DFT results

| compound | case | functional | remark | O 1s BE (vs. E_vac of the adsorbate-free surface, one-point calibration to experiment) [eV] | O 1s core-level shift with respect to the substrate line [eV] |
|---|---|---|---|---|---|
| amorphous SiO2 with 4.1 OH per nm² | O atom (in C4H8O; bonded to C, and to Si of the surface; accepting an H bond from O) of reacted butanal (inserted into a surface Si-O bond), coverage 0.69 per nm² | PBEsol ΔSCF on r²SCAN+rVV10 geometries | its lab check passed, but had no case like this; one small patch, and a learned potential made the glass; the surface is metastable, as it has a lower form; other products may be lower | 538.48 | 0.32 |